Computed values

r2SCAN+rVV10 predicts that CrGe3Te5 (P3m1) has a shear modulus of 19 GPa and a Young's modulus of 49 GPa.

r2SCAN meta-GGA gives Cu5SeS3 (R3m) a shear modulus of 27 GPa and a Young's modulus of 73 GPa.

r2SCAN meta-GGA gives NiSc2 (Fd-3m) a shear modulus of 31 GPa and a Young's modulus of 84 GPa.

r2SCAN+D4 predicts that 3R-tantalum diselenide (R3m) has a shear modulus of 27 GPa and a Young's modulus of 67 GPa.